Calculated properties

Calculations on an In atom (bonded to 4 O; to 5 O without the defect; 1.73 Å from the defect) at an O vacancy holding one H (charge -1; as H on metal; the missing O was bonded to 1 In and 2 Zn; nearest metals In at 1.7 Å, Zn at 1.8 Å, Zn at 1.9 Å, Zn at 2.5 Å and Zn at 3.2 Å) in amorphous InGaZnO4 of low density (5.24 g/cm³) with DFT (r2SCAN) (remark: not checked against measurements; a learned potential made the glass; metals trap two of the electrons, and in HSE06 such forms are almost never as stable as charge +1; without the cell's charged background, about 0.2 eV higher per unit of positive charge; with the core hole its sign may differ) yield an initial-state chemical shift of the In 1s binding energy from its mean in the defect-free film of -0.15 eV and an In 1s binding energy shift without final-state effects, relative to the same atom in the absence of the defect of 0.20 eV.

With DFT (r2SCAN), we obtain for an In atom (bonded to 6 O; 2.90 Å from the defect) at an O vacancy holding two H (charge +2; as one H on metal and a hydroxyl; the missing O was bonded to 2 In and 2 Ga; nearest metals Ga at 1.8 Å, Ga at 2.2 Å, In at 2.4 Å, In at 2.5 Å and Zn at 3.5 Å) in amorphous In-Ga-Zn-O (In:Ga:Zn = 4:2:3) (remark: not checked against measurements; a learned potential made the glass; without the cell's charged background, about 0.2 eV higher per unit of positive charge; with the core hole its sign may differ) an initial-state chemical shift of the In 1s binding energy from its mean in the defect-free film of 0.25 eV and an In 1s binding energy shift without final-state effects, relative to the same atom in the absence of the defect of 0.25 eV.